First-principles data

formula & space group & theory & volume [Å³/atom] \\
\hline
SnTh3N & No. 221 & r2SCAN & 24.9 \\